Simulation summary

Crystal & Space group & Theory & C K-edge XLD [Mb] & BSE depth of the lowest-energy C K-edge XAS peak below the CBM [eV] \\
\hline
CAsOF7 & P21/c & BSE on r2SCAN & 17.00 & 7.4 \\
CO$_2$ & No. 166 & BSE on r2SCAN & 26.30 & 7.6 \\
NaOCN & No. 160 & BSE on r2SCAN & 23.00 & 4.9 \\